First-principles data

* Mn4NiC2As (P-6m2): PET-OMat-S (machine-learned potential) arithmetic mean of the Voigt and Reuss shear moduli 30.81 GPa, Hill Young's modulus E_H 86.70 GPa, elastic modulus C11 241.4 GPa, elastic modulus C12 107.1 GPa, elastic modulus C13 118.0 GPa, elastic modulus C33 229.1 GPa
* Mg5MnPt6 (Immm): SevenNet-0 (machine-learned potential) (remark: not the ground state) arithmetic mean of the Voigt and Reuss shear moduli 41.66 GPa, Hill Young's modulus E_H 113.7 GPa, Poisson's ratio (Hill) 0.365, polycrystalline longitudinal sound velocity 4.059 km s⁻¹, transverse wave speed c_T in a polycrystalline solid 1.872 km s⁻¹, Debye temperature derived from elastic moduli 250.9 K
* AuCoS2 (R-3m): MACE-MPA-0 (machine-learned potential) arithmetic mean of the Voigt and Reuss shear moduli 30.18 GPa, Hill Young's modulus E_H 81.59 GPa, elastic modulus C11 108.8 GPa, elastic modulus C12 49.89 GPa, elastic modulus C13 83.54 GPa, elastic modulus C33 284.8 GPa
* ScNi2TaO6 (R3): DFT (PBEsol) arithmetic mean of the Voigt and Reuss shear moduli 71.60 GPa, Hill Young's modulus E_H 191.0 GPa, elastic modulus C11 280.4 GPa, elastic modulus C12 142.4 GPa, elastic modulus C13 150.0 GPa